Task: estimate the optB88-vdW result for tetragonal calcium ruthenium rhodium arsenide (CaRuRhAs2) (space group I-4m2).
Answer: atomic volume 18.8 Å^3/atom

Task: estimate the PBEsol result for Mg3TeS2 (space group Cmc21).
Answer: atomic volume 25.6 Å^3/atom